First-principles data

At the PBEsol+SOC level, a Ga atom occupying a Mg lattice site in MgAg2Zn in Fm-3m (site fraction 1/8) shows a substitution energy of 0.5 eV. According to r2SCAN+D3(BJ), Au2BrI in P4_2cm has a lattice constant a of 4.242 Å, a lattice constant c of 13.29 Å, a density of 8.345 g/cm³, a mean distance to the nearest neighbour of 2.524 Å and a mean spacing of the layers of 6.644 Å. At the MS1 level, the (100) surface of Rh2CoSn in I4/mmm (6.0 Å film) shows a density of states within about 0.2 eV of the Fermi level of 0.717 states/eV per atom, a spin polarisation near the Fermi level of -22.56 % and a largest spin moment on one atom of 2.149 μB. According to r2SCAN+rVV10, the (11-20) surface of TiCoAl2 in R-3m (6.9 Å film) has a magnetic moment of 0.6 μB/atom.